Calculated properties

crystal & space group & case & functional & remark & result & observed \\
\hline
In$_{3}$AlGaPAs$_{4}$ & C2, no. 5 & - & DFT-r2SCAN & - & volume 25.5 Å³ per atom & - \\
CH4N2S & Pmc21 & - & TASK & - & electron effective mass 2.56 electron masses & - \\
ScIn$_{2}$SiS$_{2}$ & C2/c, no. 15 & at 2 GPa & DFT-r2SCAN & - & longest distance from In to its first shell of neighbours 3.113 Å; change in volume -3.314 % & - \\
BaAl2SnO6 & P4/mmm & at 12 GPa & DFT-PBEsol & - & computed band gap 0.00 eV & - \\
CaLaFe$_{4}$Pb$_{4}$ & P4/mmm, no. 123 & - & MS-PBEl & - & density of states within about 0.2 eV of the Fermi level 0.750 states/eV per atom; spin polarisation near the Fermi level -36.84 %; largest spin moment on one atom 2.905 μB & - \\
Pd$_{4}$CoNi$_{4}$ & I4/mmm, no. 139 & - & SevenNet-0 (machine-learned potential) & - & elastic constant C44 100.9 GPa; Poisson's ratio (Hill average) 0.357; longitudinal speed of sound in a polycrystal 5.089 km/s; transverse speed of sound in a polycrystal 2.399 km/s; elastic Debye temperature 342.0 K & - \\
Au$_{3}$PSSe$_{3}$ & Cm, no. 8 & - & DFT-r2SCAN & - & lowest optical phonon at the zone centre (negative if imaginary) -36.99 cm⁻¹ & - \\
trigonal InAlWO6 & No. 163 & +2.4% biaxial strain in (11-20), no Poisson relaxation & DFT-PBEsol & - & electron effective mass 0.85 electron masses & - \\
KSrBi & P4/nmm, no. 129 & - & DFT-r2SCAN & - & median energy of the optical transitions 3.319 eV & - \\
Fe$_{2}$PbSi & P4/mmm, no. 123 & - & WC & - & density of states within about 0.2 eV of the Fermi level 0.779 states/eV per atom; mean Fermi velocity 3.158 10⁵ m/s; spin polarisation near the Fermi level -41.91 %; largest spin moment on one atom 1.702 μB & - \\
MgSn5Se6 & C2/m & - & DFT-PBEsol & - & volume 25.6 Å³ per atom & - \\
AgCuHgGeS$_{4}$ & I-4, no. 82 & -3% uniaxial strain along [100] & DFT-HSE06 & - & computed smallest direct gap 1.149 eV; energy relative to the unstrained cell 2.547 meV/atom; uniaxial stress, positive in tension -1.188 GPa & - \\
In$_{4}$AlPAs$_{4}$ & Cm, no. 8 & +2% biaxial strain in the (001) plane & DFT-PBEsol & - & energy relative to the unstrained cell 6.294 meV/atom; mean in-plane stress, positive in tension 1.879 GPa & - \\
RhZn$_{7}$ & Fm-3m, no. 225 & - & DFT-r2SCAN & - & bulk modulus 122 GPa & - \\
UIr3B2 & P6/mmm & +1% uniaxial strain along [0001] & PBEsol+SOC & - & density of states within about 0.2 eV of the Fermi level 1.003 states/eV per atom; largest spin moment on one atom 1.545 μB; largest orbital moment on one atom, in size 1.560 μB & - \\
Ca4H6BrCl & C2/m & +3% uniaxial strain along [010], other dimensions held & DFT-r2SCAN & doubtful & electron effective mass 0.62 electron masses & - \\
K$_{6}$Na$_{6}$BiSb$_{3}$ & Cm, no. 8 & - & DFT-r2SCAN & - & formation energy -0.56 eV per atom & - \\
TaAu6Ni & P4/mmm & - & PET-OMat-S (machine-learned potential) & - & bulk modulus 148 GPa & - \\
Ag2HfWO6 & Fm-3m & - & PET-OMat-S+D3(BJ) (machine-learned potential) & - & shear modulus (Hill average) 79.02 GPa; Young's modulus (Hill average) 208.4 GPa; elastic constant C11 390.9 GPa; elastic constant C12 92.36 GPa; elastic constant C44 50.12 GPa; Poisson's ratio (Hill average) 0.319 & - \\
L21 NbCo$_{2}$Al & - & - & PET-OMat-S (machine-learned potential) & - & volume 13.3 Å³ per atom & - \\
InAl$_{2}$GaAs$_{2}$Bi$_{2}$ & Cm, no. 8 & on the lattice of InAl2GaAs2Sb2 & DFT-r2SCAN & - & mean distance to the nearest neighbour 2.531 Å; mean distance from the Bi site to its 4 nearest neighbours 2.702 Å & - \\
Re$_{7}$Fe & Fm-3m, no. 225 & on the lattice of Mn7Fe & WC & - & magnetic moment 0.00 μB per atom & - \\
tantalum(V) oxide & C2/m, no. 12 & - & DFT-PBEsol & - & onset of strong absorption (10 per μm) 3.754 eV; reflectance at 589 nm 12.97 %; refractive index at 589 nm 2.126; extinction coefficient at 589 nm 0.000; refractive index at 193 nm 1.924; extinction coefficient at 193 nm 1.260 & Ta2O5 (phase not stated): refractive index = 2.24 (single crystal, at 514.5 nm) \\
MnCoPt$_{6}$Ni$_{6}$ & Cm, no. 8 & - & MACE-MPA-0 (machine-learned potential) & - & shear modulus (Hill average) 82.91 GPa; Young's modulus (Hill average) 220.2 GPa; Poisson's ratio (Hill average) 0.328; longitudinal speed of sound in a polycrystal 4.743 km/s; transverse speed of sound in a polycrystal 2.399 km/s; elastic Debye temperature 336.5 K & - \\